Computed values

We ran HSE06 on manganese at the lithium position (MnLi) in LiH in R-3m (1-in-27 doping, with -2.4% equibiaxial strain parallel to (111)) (remark: doubtful) and found that its theoretical widest gap near the Fermi level is 2.329 eV. When the neutral cadmium vacancy (VCd) in CdZn2S2Se in I-4m2 (periodic cell with 30 atoms) is calculated with r2SCAN, the theoretical widest gap near the Fermi level is 1.975 eV and the theoretical gap between filled and empty levels is 0.000 eV.